| crystal | symmetry | method | result |
|---|---|---|---|
| LaFeZr2N4 | Cmcm | r²SCAN | shortest Fe–N bond length 1.94 angstrom; shortest Zr–N bond length 2.14 angstrom; shortest La–N bond length 2.50 angstrom |
| Sc3InO | Pmmm | r²SCAN | atomic volume 18.0 Å3/atom |